{"formula": "amorphous Ta2O5–TeO2 (26.6 mol% Ta2O5, 73.4 mol% TeO2)", "xc": "r²SCAN+rVV10", "remark": "a learned potential made the glass", "density [g/cc]": 6.259, "Young's modulus [GPa]": 59.8, "mean coordination of the cations": 4.65, "average bond length [Å]": 1.956, "formation energy per atom [eV/atom]": -1.97}
{"formula": "amorphous ZnO–MgO–Ga2O3 (69.5 mol% ZnO, 23.5 mol% MgO, 7 mol% Ga2O3)", "xc": "r2SCAN meta-GGA", "remark": "a learned potential made the glass", "static dielectric constant ε_0": 11.4}
{"formula": "amorphous Hf83Al17 oxynitride with 50% N", "xc": "r2SCAN meta-GGA", "remark": "a learned potential made the glass", "static dielectric constant ε_0": 22.9}
{"formula": "amorphous SnO2-SiO2 (molar ratio 76:24)", "xc": "r2SCAN meta-GGA", "remark": "a learned potential made the glass", "static dielectric constant ε_0": 12.4}
{"formula": "amorphous Te66Ge26Ga8", "xc": "r²SCAN+rVV10", "remark": "a learned potential made the glass", "density [g/cc]": 5.396, "Young's modulus [GPa]": 22.7, "average atomic coordination": 2.78, "average bond length [Å]": 2.672, "formation energy per atom [eV/atom]": -0.0127}
{"formula": "amorphous HfO2-TiO2-Ta2O5 (molar ratio 88.1:8.3:3.6)", "xc": "r²SCAN+rVV10", "remark": "a learned potential made the glass", "density [g/cc]": 8.881, "Young's modulus [GPa]": 146, "mean coordination of the cations": 6.24, "average bond length [Å]": 2.084, "formation energy per atom [eV/atom]": -3.64}
{"formula": "amorphous Si91O9 (mass density 2.453 g cm⁻³)", "xc": "r²SCAN+rVV10", "remark": "a learned potential made the glass", "Young's modulus [GPa]": 118, "average bond length [Å]": 2.278, "formation energy per atom [eV/atom]": -0.114, "pressure (−Tr(σ)/3) [GPa]": 2.7}
{"formula": "amorphous Sb39Se38Ge23", "xc": "r²SCAN+rVV10", "remark": "a learned potential made the glass", "density [g/cc]": 5.337, "Young's modulus [GPa]": 29.9, "average atomic coordination": 2.90, "average bond length [Å]": 2.634, "formation energy per atom [eV/atom]": -0.0542}
{"formula": "amorphous La0.55Al0.31Hf0.14O0.92N0.43", "xc": "r²SCAN with HSE06's shift", "remark": "a learned potential made the glass", "calculated band gap energy by the Tauc method [eV]": 3.54, "refractive index at 633 nm": 2.180}
{"formula": "amorphous SiO2–La2O3–Al2O3–CaO (68.3 mol% SiO2, 15.2 mol% La2O3, 6.7 mol% Al2O3, 9.8 mol% CaO)", "xc": "r²SCAN+rVV10", "remark": "a learned potential made the glass", "density [g/cc]": 3.626, "Young's modulus [GPa]": 70.0, "mean coordination of the cations": 4.99, "average bond length [Å]": 2.035, "formation energy per atom [eV/atom]": -3.25}
{"formula": "amorphous Ga39Sn39Zn22 oxide", "xc": "r²SCAN+rVV10", "remark": "a learned potential made the glass", "density [g/cc]": 6.032, "Young's modulus [GPa]": 125, "mean coordination of the cations": 5.18, "average bond length [Å]": 2.002, "formation energy per atom [eV/atom]": -1.83}
{"formula": "amorphous In2O3-doped ZnO (11.7 mol% In2O3)", "xc": "r²SCAN with HSE06's shift", "remark": "a learned potential made the glass", "refractive index at 633 nm": 2.148}
{"formula": "amorphous Al2O3–TiO2–HfO2–Y2O3 (21.4 mol% Al2O3, 39 mol% TiO2, 31.2 mol% HfO2, 8.4 mol% Y2O3)", "xc": "r²SCAN with HSE06's shift", "remark": "a learned potential made the glass", "calculated band gap energy by the Tauc method [eV]": 4.42, "refractive index at 633 nm": 2.051}
{"formula": "amorphous Si91Al9 oxynitride with 73% N", "xc": "r²SCAN+rVV10", "remark": "a learned potential made the glass", "density [g/cc]": 2.961, "Young's modulus [GPa]": 217, "mean coordination of the cations": 4.00, "average bond length [Å]": 1.729, "formation energy per atom [eV/atom]": -1.52}
{"formula": "amorphous Zr0.63Hf0.17Sr0.13Al0.07O1.22N0.41", "xc": "r²SCAN with HSE06's shift", "remark": "a learned potential made the glass", "calculated band gap energy by the Tauc method [eV]": 3.51, "refractive index at 633 nm": 2.282}
{"formula": "amorphous Ta2O5–Y2O3–HfO2 (32.8 mol% Ta2O5, 27.2 mol% Y2O3, 40 mol% HfO2)", "xc": "r²SCAN with HSE06's shift", "remark": "a learned potential made the glass", "calculated band gap energy by the Tauc method [eV]": 4.94, "refractive index at 633 nm": 2.072}